RhSn2 (space group I4/mcm), Nb substituting for Rh, 1 in 8 by MS1 → DOS within ~0.4 eV of EF 0.402 states/eV per atom